Simulation summary

r2SCAN+rVV10 run on C10H18CaO5 (P-1) finished: bulk-to-shear modulus ratio = 2.40, longitudinal sound velocity v_L = 4.95 km s⁻¹, shear wave velocity = 2.56 km s⁻¹, v_m = 2.87 km s⁻¹, θ_Debye = 419 K, lower limit of lattice thermal conductivity = 1.3 W/m·K